Calculated properties

Crystal, Case, Method, Energy of substitution [eV]
tantalum disulfide, "P substituting for S in a sheet, 1-in-24 replacement", PET-OMAD-S (machine-learned potential), 1.6